DFT results

According to LDA on r²SCAN+rVV10 geometries, a slab model of the orthorhombic Pca21 Hf0.5Zr0.5O2 (001) surface (free-standing, 8 cation layers) (polar axis c, Hf and Zr in alternate planes, bare, faces named by its polarization as cut) (remark: not checked against measurements; the film left that phase as it relaxed, and what it became depends on the search) has a slab energy in excess of the bulk crystal divided by the total area of both surfaces of 1.721 J m-2, an E − E(bulk monoclinic P21/c) of 398.9 meV per cation and an E_vac at the face with positive polarisation charge referenced to E_vac at the face with negative polarisation charge of 0.00 eV. At the r²SCAN+rVV10 level, a free-standing (101) film of 8 cation layers cut from polar orthorhombic (Pca21) HfO2 (polar axis c, with 3 × (O replaced by 2 F) on each face per 36 Å² cell) (remark: not checked against measurements; includes the effect of the field from its faces' net charge; it may have no barrier to the lower form; only metastable) shows a surface excess energy per unit area, averaged over the top and bottom surfaces and referenced to the crystal and free HF and H2O at 0 K of -0.771 J m-2, a relative energy ΔE with the bulk m-phase (P21/c) and isolated HF and H2O at 0 K as reference states of -174.1 meV per cation and an excess energy over the most stable geometry identified for the same slab of 35 meV per cation.